| Compound | Symmetry | System | Method | Remark | Density of states N(E) averaged over approximately E_F ± 0.2 eV [states/eV per atom] |
|---|---|---|---|---|---|
| Ta6Ru5Rh | - | (100) film, about 12 Å thick ({110} on the underlying tetragonal axes) | GGA-PBEsol | - | 0.911 |
| ZrTaC | - | (110) film, about 9 Å thick (on the ordered crystal's own axes), with Si for the outermost C | r²SCAN | - | 0.721 |
| SrNbO3 | Pnma | (001) surface, 5.7 Å film | r²SCAN+D3(BJ)-ATM | doubtful | 0.424 |
| ScPt2In | - | (110) film, about 9 Å thick | r²SCAN | - | 0.382 |
| YTaN2 | R-3m | (10-10) surface, 3.7 Å film | BLYP | doubtful | 0.383 |
| (110) Ba4LaMg5 surface | P4/mmm | 5.9 Å film | HSE | doubtful | 1.003 |
| Ni2PTe2 | P6_3/mmc | - | HSE06+D3(BJ) | - | 0.386 |
| Ag3CaSr | Cmcm | - | HSE | - | 0.392 |